1T-germanium disulfide, carriers: electrons, per-atom: 0.05 / DFT (r2SCAN) / SC transition temperature (r2SCAN, electron-doped, 0.05 e⁻/atom): 2.2 K / anisotropic T$_c$ at a doping of 0.05 electrons per atom (r2SCAN): 2.3 K / λ (r2SCAN, electron doping of 0.05 e/atom): 0.47 / r2SCAN logarithmically averaged phonon energy ħω_log with 0.05 added electrons per atom: 24.2 meV
diamond cubic silicon (space group Fd$\bar{3}$m, no. 227), carriers: electrons, per-atom: 0.05 / DFT (r2SCAN) / SC transition temperature (r2SCAN, electron-doped, 0.05 e⁻/atom): 0.0 K / anisotropic T$_c$ at a doping of 0.05 electrons per atom (r2SCAN): 0.0 K / λ (r2SCAN, electron doping of 0.05 e/atom): 0.17 / r2SCAN logarithmically averaged phonon energy ħω_log with 0.05 added electrons per atom: 27.9 meV; vs observed: Si (Fd-3m): superconducting temperature = 0.4 K (heavily boron-doped)
CdI2-type silicon disulfide, carriers: electrons, per-atom: 0.05 / DFT (r2SCAN) / SC transition temperature (r2SCAN, electron-doped, 0.05 e⁻/atom): 0.3 K / anisotropic T$_c$ at a doping of 0.05 electrons per atom (r2SCAN): 0.3 K / λ (r2SCAN, electron doping of 0.05 e/atom): 0.32 / r2SCAN logarithmically averaged phonon energy ħω_log with 0.05 added electrons per atom: 29.5 meV
ZrSnO$_4$ (space group P2/c, no. 13), carriers: electrons, per-atom: 0.05 / DFT (r2SCAN) / SC transition temperature (r2SCAN, electron-doped, 0.05 e⁻/atom): 25.2 K / anisotropic T$_c$ at a doping of 0.05 electrons per atom (r2SCAN): 28.1 K / λ (r2SCAN, electron doping of 0.05 e/atom): 1.10 / r2SCAN logarithmically averaged phonon energy ħω_log with 0.05 added electrons per atom: 26.7 meV